DFT results

Cl⁻ + CoF2⁺ ion-pair channel of gas-phase CoF2Cl under electron impact | ωB97M-V//ωB97X-D3(BJ) (remark: not checked against measurements) | thermochemical threshold at 0 K 9.54 eV
gas-phase EI fragmentation pathway SbBr3 + e⁻ → SbBr2 + Br⁺ + 2e⁻ | PBE0-D3(BJ)//ωB97X-D3(BJ) (remark: not checked against measurements) | thermochemical threshold at 0 K 14.52 eV